Sc₂MoO₆ (space group P4₂/mnm, No. 136) by harmonic phonons in HSE06 (as a correction to r2SCAN's) => HSE06 highest zone-center phonon frequency without the non-analytical correction 857 cm-1, minimum phonon frequency ω_min from the HSE06 hybrid functional (negative if imaginary, otherwise 0) -38 cm-1, lowest HSE06 optical phonon frequency at Γ (negative if imaginary) -29 cm-1, lowest phonon frequency at cell-doubling wavevectors (HSE06, negative if imaginary) -38 cm-1, phonon ω_max (HSE06) 857 cm-1
Sr₃CuFe₂O₈ (space group Pmm2, No. 25) by HSE06, harmonic => HSE06 highest zone-center phonon frequency without the non-analytical correction 600 cm-1, minimum phonon frequency ω_min from the HSE06 hybrid functional (negative if imaginary, otherwise 0) -271 cm-1, lowest HSE06 optical phonon frequency at Γ (negative if imaginary) -15 cm-1, lowest phonon frequency at cell-doubling wavevectors (HSE06, negative if imaginary) -271 cm-1, phonon ω_max (HSE06) 603 cm-1